Computed values

substitutional Sn at the Σ7 (321)[-111] symmetric tilt grain boundary in fcc Au, GB area per Sn atom 0.32 nm², pulled perpendicular to the GB at 0 K with Poisson contraction suppressed, GBs spaced 12 Å apart in a 44-site bicrystal of minimum transverse size 5.1 Å; r²SCAN (remark: not checked against measurements); theoretical tensile strength change compared with the solute-free boundary -23.0 %